[DD-PBE0 on r²SCAN geometries] single extra Co atom in B- and P-containing silicate glass (BPSG) with 3 B and 2 P per 14 Si, charge -1, Fermi level at mid-gap, mean over cells' lowest sites (remark: not checked against measurements; the glass is a bond-switching model): incorporation energy relative to an isolated Co atom = 0.22 eV
[RPBE on r²SCAN geometries] zirconium(III) nitride (space group Fm-3m), In_Zr defect, rich limits set by the pure elements or spontaneous vacancies, ignoring other compounds (remark: not checked against measurements): solution energy of In under Zr-rich conditions, relative to bulk In = 4.70 eV, solution energy of In under N-rich conditions, relative to bulk In = 2.73 eV